[DFT (PBEsol)] Hg₃SeTe₂ in P3m1, -3.6% uniaxial strain along [0001]: mean strain normal to the load axis = 1.103 %
[DFT (PBEsol)] MnFeCo in P3m1, +2.4% uniaxial strain along [11-20] (remark: doubtful): mean strain normal to the load axis = -0.466 %
[DFT (PBEsol)] ScAlO₃ in R3c, -2.4% uniaxial strain along [0001]: mean strain normal to the load axis = 0.434 %
[DFT (PBEsol)] ZnTe in P6₃mc, -0.5% uniaxial strain along [0001]: mean strain normal to the load axis = 0.117 %
[DFT (PBEsol)] MgCdSSe in P3m1, +1.2% uniaxial strain along [11-20]: mean strain normal to the load axis = -0.443 %
[DFT (PBEsol)] Ru4GeSi3 in R3, +3% uniaxial strain along [0001]: mean strain normal to the load axis = -0.706 %
[DFT (PBEsol)] La₃Ti₂N₃O₄ in I-4m2, -1% uniaxial strain along [001]: mean strain normal to the load axis = 0.305 %
[DFT (PBEsol)] ZnCdAl in P4mm, -2% uniaxial strain along [110]: mean strain normal to the load axis = 0.488 %